Computed values

Pt2Re3V3 in P-6m2, in the unit cell of Re3Mn3Pt2
functional: PBEsol
mean nearest-neighbour distance: 2.591 Å
mean bond length between the V site and its 12 nearest neighbours: 2.648 Å

PbSi5C6 in P3m1, +1.6% biaxial strain in the (10-10) plane, other dimensions held
functional: PBEsol
mean nearest-neighbour distance: 1.924 Å
minimum distance from C to its nearest neighbors: 1.850 Å
longest C–neighbour distance in the first coordination sphere: 1.957 Å

ordered Sn0.25Ge0.75 in P3m1, +1% axial strain along [0001] at fixed cross-section
functional: LDA
mean nearest-neighbour distance: 2.514 Å
minimum distance from Ge to its nearest neighbors: 2.453 Å
longest Ge–neighbour distance in the first coordination sphere: 2.640 Å

PtNi3Si4 in Pmc21, +2% uniaxial strain along [100], other dimensions held
functional: PBE
mean nearest-neighbour distance: 2.327 Å
minimum distance from Ni to its nearest neighbors: 2.295 Å
longest Ni–neighbour distance in the first coordination sphere: 2.841 Å

AgNaSc2Se2Te2 in P4/mmm, applied [110]–[001] shear of +3.6%
functional: r2SCAN
mean nearest-neighbour distance: 2.859 Å
minimum distance from Sc to its nearest neighbors: 2.859 Å
longest Sc–neighbour distance in the first coordination sphere: 2.938 Å

Br3Ge2I3Rb2 in Cm, in the unit cell of Cs2Ge2Br3I3
functional: PBEsol
mean nearest-neighbour distance: 2.906 Å
mean bond length between the Rb site and its 12 nearest neighbours: 4.058 Å

Al2PtTi in Fm-3m, in the unit cell of TiNiAl2
functional: PBE
mean nearest-neighbour distance: 2.642 Å
mean bond length between the Pt site and its 8 nearest neighbours: 2.642 Å

C2GeLu6Zn in P4/mmm, in the unit cell of Lu6ZnSnC2
functional: PBEsol
mean nearest-neighbour distance: 2.530 Å
mean bond length between the Ge site and its 12 nearest neighbours: 3.329 Å